Simulation summary

DFT-r2SCAN gives a neutral V_{Ga} center (4-fold site) in Sr2Pt4Ga3As in C222 (calculated in a cell of 30 atoms) an average outward relaxation of the first-neighbor shell around the defect of 0.054 Å and a max. displacement of host atoms of 0.097 Å.
HISS gives InGaSSe in Pmn21 a theoretical smallest direct gap of 2.639 eV.
HISS predicts that an Au_{Pt} center (site 1 of 5) in Pt7Ag5 in Pmm2 (1 in every 21 substituted) has a density of states within about 0.4 eV of the Fermi energy of 0.427 states/eV per atom.
DFT-PBEsol gives a (110)-oriented surface of Ti3NSe in Cmcm (6.1 Å thick film) a work function Φ of 3.59 eV.
DFT-HSE06 predicts that Zn2CdHg4STe6 in Cm has an alloy formation enthalpy from the Cm parent compounds Cd3Hg4STe6 and Zn3Hg4STe6 of 5.621 meV/atom.
PET-OMat-S (machine-learned potential) predicts that a neutral Ti_{Nb} center (site 2 of 3) in Nb2TiC3 in C2/m (36-site supercell, all Δμ = 0 relative to the elemental phases) has a formation enthalpy of -0.77 eV.
SevenNet-0 (machine-learned potential) gives a Sn_{Ga} center in TiIr2Ga in P4/mmm (1 in every 8 substituted) a substitution energy E_sub of 0.62 eV.
DFT-r2SCAN predicts that Cs2ScCoBr6 in P-3m1 has a largest atomic spin magnetic moment of 1.965 μ_B.